Simulation summary

Within LDA, wurtzite GaN with B on 16.7% of the cation sites ((0001) film at +1% biaxial strain, one quasi-random Ga40B8N48 cell, single domain) (remark: not checked against measurements; linear only in small strains) is found to have a piezoelectric coefficient e31 of -0.24 C m⁻², a piezoelectric coefficient e15 of -0.14 C m⁻² and an e31,f of -0.37 C m⁻².
polar orthorhombic (Pca21) ZrO2 with Si on 12.5% of the cation sites, with the dopants filling adjacent cation planes in turn, normal to the polar phase's a axis (stress-free, Zr28Si4O64 cell, single domain, axis 1 the long one and 3 along the polarization as counted from fluorite) was studied in r²SCAN+rVV10 (remark: not checked against measurements), where its piezoelectric coefficient e31 equals -0.60 C m⁻², its piezoelectric coefficient e32 equals -1.66 C m⁻², its piezoelectric coefficient e15 equals -0.03 C m⁻² and its piezoelectric coefficient e24 equals 0.97 C m⁻².
yttrium- and gallium-doped Pca2_1 ZrO2 with the two dopants on 6.25% and 6.25% of the cation sites respectively and 3.12% of the O sites vacant for charge compensation (at zero stress, single quasirandom Zr28Y2Ga2O62 supercell without domain walls, tensor axes: 1 long axis, 3 along P (P = 0 in fluorite)) was studied in PBEsol (remark: not checked against measurements), where its piezoelectric coefficient e31 equals 0.54 C m⁻², its piezoelectric coefficient e32 equals -1.33 C m⁻², its piezoelectric coefficient e15 equals 0.01 C m⁻² and its piezoelectric coefficient e24 equals 0.89 C m⁻².
Within r2SCAN, Hf0.5Zr0.5O2 (Pca2₁) doped with Ti at 12.5% of the cation sublattice (at zero stress, single quasirandom Hf14Zr14Ti4O64 supercell without domain walls, tensor axes: 1 long axis, 3 along P (P = 0 in fluorite)) (remark: not checked against measurements) is found to have a piezoelectric coefficient e31 of -4.13 C m⁻², a piezoelectric coefficient e32 of -2.67 C m⁻², a piezoelectric coefficient e15 of -0.62 C m⁻² and a piezoelectric coefficient e24 of 0.63 C m⁻².
vacancy-compensated Lu-doped Pca2₁ ZrO2, Lu on 18.8% of cation sites and vacancies on 4.69% of O sites (at zero stress, single quasirandom Zr26Lu6O61 supercell without domain walls, tensor axes: 1 long axis, 3 along P (P = 0 in fluorite)) was studied in HSE06 (remark: not checked against measurements; the polar phase is strongly distorted), where its piezoelectric coefficient e31 equals 0.40 C m⁻², its piezoelectric coefficient e32 equals -0.76 C m⁻², its piezoelectric coefficient e15 equals 0.15 C m⁻² and its piezoelectric coefficient e24 equals 0.52 C m⁻².
polar orthorhombic (Pca21) Hf0.5Zr0.5O2 with Ca on 3.12% of the cation sites and compensating vacancies on 1.56% of the O sites ((001) film at -2% biaxial strain, one quasi-random Zr16Hf15CaO63 cell, single domain, axis 1 the long one and 3 along the polarization as counted from fluorite) was studied in LDA (remark: not checked against measurements), where its piezoelectric coefficient e31 equals -0.15 C m⁻², its piezoelectric coefficient e32 equals -1.73 C m⁻², its piezoelectric coefficient e15 equals 0.09 C m⁻² and its piezoelectric coefficient e24 equals 0.87 C m⁻².
vacancy-compensated Be-doped wurtzite Al0.75Sc0.25N (Be on 12.5% of cation sites, vacancies on 4.17% of N sites) (fully relaxed, single Al30Sc12Be6N46 SQS, single domain) was studied in LDA (remark: not checked against measurements), where its piezoelectric coefficient e31 equals -0.66 C m⁻², its piezoelectric coefficient e15 equals -0.18 C m⁻² and its e31,f equals -2.44 C m⁻².
Within r²SCAN+rVV10, polar orthorhombic (Pca21) Hf0.5Zr0.5O2 with Al on 6.25% of the cation sites, Gd on 6.25% of the cation sites and compensating vacancies on 3.12% of the O sites (stress-free, one quasi-random Hf14Zr14Al2Gd2O62 cell, single domain, axis 1 the long one and 3 along the polarization as counted from fluorite) (remark: not checked against measurements) is found to have a piezoelectric coefficient e31 of 0.29 C m⁻², a piezoelectric coefficient e32 of -1.73 C m⁻², a piezoelectric coefficient e15 of -0.18 C m⁻² and a piezoelectric coefficient e24 of 1.31 C m⁻².
polar orthorhombic (Pca21) HfO2 with Te on 12.5% of the cation sites (stress-free, one quasi-random Hf28Te4O64 cell, single domain, axis 1 the long one and 3 along the polarization as counted from fluorite) was studied in r²SCAN+rVV10 (remark: not checked against measurements), where its piezoelectric coefficient e31 equals -1.55 C m⁻², its piezoelectric coefficient e32 equals -1.06 C m⁻², its piezoelectric coefficient e15 equals -0.41 C m⁻² and its piezoelectric coefficient e24 equals 0.62 C m⁻².
Within PBEsol, polar orthorhombic (Pca21) Hf0.5Zr0.5O2 with Sc on 6.25% of the cation sites and compensating vacancies on 1.56% of the O sites ((001) film at -3% biaxial strain, one quasi-random Hf15Zr15Sc2O63 cell, single domain, axis 1 the long one and 3 along the polarization as counted from fluorite) (remark: not checked against measurements) is found to have a piezoelectric coefficient e31 of -0.28 C m⁻², a piezoelectric coefficient e32 of -1.69 C m⁻², a piezoelectric coefficient e15 of 0.08 C m⁻² and a piezoelectric coefficient e24 of 0.93 C m⁻².
Within r²SCAN+rVV10, wurtzite Al0.67Sc0.33N with B on 8.33% of the cation sites ((0001) film at +3% biaxial strain, one quasi-random Al28Sc16B4N48 cell, single domain) (remark: not checked against measurements) is found to have a piezoelectric coefficient e31 of -0.65 C m⁻², a piezoelectric coefficient e15 of -0.08 C m⁻² and an e31,f of -3.59 C m⁻².
wurtzite AlN co-doped with Ca (25% of cation sites) and Si (25% of cation sites) (fully relaxed, single Al24Ca12Si12N48 SQS, single domain) was studied in r²SCAN+rVV10 (remark: not checked against measurements), where its piezoelectric coefficient e31 equals -0.52 C m⁻², its piezoelectric coefficient e15 equals -0.22 C m⁻² and its e31,f equals -0.92 C m⁻².